First-principles data

According to r²SCAN, orthorhombic SrSmAl3O7 (Cmm2, #35) has an energy of formation of -3.43 eV/atom. According to DD-r2SCANH with spin-orbit coupling, cubic RuTeSe (P213, #198) has an excess of the least direct gap over the band gap by DD-r2SCANH of 0.20 eV. According to r²SCAN, a neutral vacancy on the O sublattice in triclinic Li3MnNb4O12 (P1, #1) (O-rich growth conditions) has a defect formation energy of 5.80 eV. According to r²SCAN, Si as a dilute alloying solute in orthorhombic ScC (scandium monocarbide) (Pnma, #62) has a heat of solution of Si on C's site of 1.20 eV, a heat of solution of Si on C's site at saturation of 2.11 eV and a change of volume by one atom of Si on C's site of 13.6 Å³. According to r2SCAN+D4, SbTe (P-3m1) has an energy of formation of -0.10 eV/atom. According to r²SCAN, the hexagonal Ti4SnSb(11-20) surface (P-6m2, #187) (remark: on (11−20), with the saddle 0.51 eV below the gas) has a barrier to splitting gaseous H2O in r2SCAN of 0.00 eV. According to r²SCAN, the cubic ScTaRu2(331) surface (Fm-3m, #225) has a surface energy of 2.71 J/m2. At the r²SCAN level, Mn4Fe2Ga3 (P-3m1) shows a density of 7.34 g/cm³, an energy above competing phases of 52 meV/atom, a cohesive energy of 3.55 eV/atom and a states at Fermi level of 0.57 per eV per atom.